r2SCAN+D3(BJ)-ATM gives a two-dimensional structure of Mo2STe3 (remark: doubtful) an EA of 4.21 eV.

HSE gives Ga substituting for Cd (site 3 of 3) in Cd3Zn3SSe5 in P3m1 (1 in 9) (remark: doubtful: it includes the strain energy of another functional's geometry) a ΔE_sub of 1.24 eV.

GLLB-SC predicts that Ca4MgCdP2As2 in Cm, #8 has a calculated band gap of 2.58 eV.

GGA-PBEsol gives a substitutional Ag impurity at the Au site (6-fold site) in Au7CuIn2Sb2 in Fmmm, #69 (on 1 of 14 sublattice sites) an electronic density of states near the Fermi level (within about 0.4 eV) of 0.379 states/eV per atom.

PET-OMAD-S (machine-learned potential) predicts that TiNb2Ge2 in P4/mbm, #127 has an elastic constant C44 of 107.6 GPa, a Poisson's ratio from the Hill-averaged bulk and shear moduli of 0.259, a polycrystalline longitudinal sound velocity of 5.984 km/s, a transverse acoustic velocity vT in polycrystalline form of 3.413 km/s and a Debye temperature derived from elastic moduli of 447.2 K.

HSE gives a substitutional Cr impurity at the Mo site (site 1 of 2) in Nb4WMo3 in P4/mmm, #123 (on 1 of 12 sublattice sites) an electronic density of states near the Fermi level (within about 0.4 eV) of 0.606 states/eV per atom.

r²SCAN predicts that the (11-20) surface of Hf2CoCuGe2 in P3m1 (8.1 Å film) has a WF of 4.28 eV.

r²SCAN gives a neutral In vacancy defect in Ag9ZnIn2 in P4/mmm, #123 (24-atom cell, μi = μi(pure element)) a formation energy of 0.81 eV.